Calculated properties

According to HSE06, the (100) face of Al2 In1 P2 Sb1 [No. 119] (8.2 Å thick) has an electron affinity (EA) of 3.91 eV. According to HSE06, the (101) face of B2 W3 [No. 127] (7.0 Å thick) (remark: doubtful: it includes the strain energy of another functional's geometry) has a surface formation energy of 3.64 J/m^2. According to HSE06, Al1 Co6 Ta1 [No. 187] has an average DOS within approximately ±0.4 eV of the Fermi level of 0.258 states/eV per atom, a spin polarization near EF of -6.29 % and a largest on-site spin moment of 1.665 Bohr magnetons. According to PET-OMat-S (machine-learned potential), the neutral arsenic vacancy (V_As) (site 4 of 6) in As6 Mo3 Nb1 [No. 8] (supercell size: 30 atoms, reference: pure elements) has a formation energy of 2.61 eV. At the r2SCAN level, the (101) face of Pd4 Pt5 Ru1 [No. 123] (10.8 Å thick) shows a surface formation energy of 2.08 J/m^2. According to PBEsol, Cr1 Fr1 K2 O4 [No. 121] has an average DOS within approximately ±0.4 eV of the Fermi level of 0.343 states/eV per atom, a spin polarization near EF of 98.56 % and a largest on-site spin moment of 0.762 Bohr magnetons. According to r2SCAN, B4 Re1 U1 [No. 65] has an average DOS within approximately ±0.4 eV of the Fermi level of 0.633 states/eV per atom. At the r2SCAN+rVV10 level, neutral interstitial chlorine (Clᵢ) in Ca1 Cl6 Cs1 Mn1 [No. 5] (27 atoms per supercell) shows a computed largest energy gap near the Fermi level of 0.594 eV and a computed energy separation between the highest filled and lowest empty states of 0.493 eV. According to PBEsol, the (112̄0) face of CuPt-ordered GaP₀.₅As₀.₅ (7.8 Å thick) has a surface formation energy of 0.75 J/m^2. According to r2SCAN, the (100) face of Pd7 Sc3 [No. 12] (21.1 Å thick) has an average DOS within approximately ±0.2 eV of the Fermi level of 0.343 states/eV per atom. At the r2SCAN level, the (112̄0) face of Cu1 Ga4 Ni2 Y1 [No. 166] (6.1 Å thick) shows an average DOS within approximately ±0.2 eV of the Fermi level of 0.409 states/eV per atom. According to PBEsol, a (101̄1) thin film of B2 V1 (roughly 8 Å in thickness, outermost V sites occupied by Hf) has an electron work function of 3.80 eV. At the r2SCAN+D3(BJ)-ATM level, the neutral fluorine vacancy (V_F) (7-fold site) in ordered Ba₀.₈Ca₀.₂F₂ [No. 87] (30 atoms per supercell) shows a net magnetic moment of the simulation cell (spin only) of 1 Bohr magnetons and a largest on-site spin moment of 0.042 Bohr magnetons. According to TM, Cu substituting for Hg (site 2 of 2) in MgHg2ZnS4 [P3m1] (1 in 8) (remark: doubtful: the moment doesn't fit the electron count, so bands are partly filled on this k-mesh) has a net magnetic moment of the simulation cell (spin only) of 0.559 Bohr magnetons and a largest on-site spin moment of 0.186 Bohr magnetons. At the r2SCAN level, Ga substituting for Al in A15 Nb3Al [Pm-3n] (25% Ga) (remark: doubtful: the cells may differ in a second way, such as a distortion that only some of them made, so their differences needn't come from the stated change) shows an average DOS within approximately ±0.4 eV of the Fermi level of 1.193 states/eV per atom. At the HSE06 level, F substituting for O in La4Cu2O [I4/mmm] (1 in 5) shows a substitutional energy of 0.48 eV. At the PBEsol level, substitutional cobalt on the vanadium site (Co_V) (12-fold site) in Se4 V5 [No. 87] (1 out of 15) shows an average DOS within approximately ±0.4 eV of the Fermi level of 0.819 states/eV per atom. According to HISS, neutral interstitial magnesium (Mgᵢ) in Au1 F5 Mg1 [No. 2] (28 atoms per supercell) (remark: doubtful) has a computed largest energy gap near the Fermi level of 2.878 eV. According to PET-OMAD-S (machine-learned potential), Al4 Rh1 Ru3 [No. 139] has a G_VRH of 106.2 GPa, a VRH Young's modulus of 271.0 GPa, an elastic stiffness constant C11 of 350.4 GPa, an elastic stiffness constant C12 of 108.4 GPa, an elastic stiffness constant C13 of 143.7 GPa and an elastic stiffness constant C33 of 318.7 GPa. At the r2SCAN level, TiCoGe [P63mc] shows a lattice parameter along the a axis of 3.968 Å, a unit-cell edge length c of 6.084 Å, a calculated density of 7.183 g/cm3, an average nearest-neighbour interatomic distance of 2.412 Å and a shortest interatomic distance of 2.369 Å. At the PBEsol level, Au1 Pt1 Sn4 [No. 123] shows a K0 of 91 GPa. At the r2SCAN level, Ba2SrTaO6 [C2/m] shows a lattice parameter along the a axis of 10.54 Å, a lattice parameter b of 6.089 Å, a unit-cell edge length c of 6.206 Å, a calculated density of 6.480 g/cm3, an average nearest-neighbour interatomic distance of 2.171 Å and a lattice parameter β (conventional cell) of 124.7 deg. At the sX-LDA level, the (112̄0) face of Al1 Ga3 P3 Sb1 [No. 160] (4.0 Å thick) shows an electron affinity (EA) of 3.77 eV. According to TM, a (110) film of Nb4VC5 (about 9 Å thick ({321} on the underlying cubic axes), with Cr for the outermost Nb) has an average DOS within approximately ±0.2 eV of the Fermi level of 0.465 states/eV per atom, a spin polarization near EF of 0.20 % and a largest on-site spin moment of 1.146 Bohr magnetons.